With r²SCAN, we obtain for Ga9ZnZr2 (P4/mmm, No. 123) an E_form of -0.2 eV atom⁻¹.
Calculations on Mn3Te2Se2 (C2/m, No. 12) with r²SCAN yield an E_form of -0.6 eV atom⁻¹.
With r²SCAN, we obtain for La3IrAu2 (C2/m) an E_form of -0.9 eV atom⁻¹.
Calculations on NiCO4 (P21, No. 4) with r²SCAN+U yield an E_form of -1.1 eV atom⁻¹.
Calculations on Ta3CAs (Cmcm, No. 63) with r²SCAN yield an E_form of -0.6 eV atom⁻¹.
With r²SCAN, we obtain for Co2Sc3Si4 (C2/m, No. 12) an E_form of -0.8 eV atom⁻¹.
Calculations on BiCo2Y6 (Immm, No. 71) with r²SCAN yield an E_form of -0.3 eV atom⁻¹.
Calculations on MnCu2Al3 (P4/mmm) with r²SCAN yield an E_form of -0.2 eV atom⁻¹.